| crystal | system | theory | remark | magnitude of the electrostatic potential step across a lone α-In2Se3-type Ga2Se3 layer on this lattice [V] |
|---|---|---|---|---|
| 3-layer stack of α-In2Se3-type Ga2Se3 (fourfold side down) in AbBcA BcCaB CaAbC stacking | stacking listed bottom to top, anions in uppercase | r2SCAN+rVV10 | not checked against measurements | 1.285 |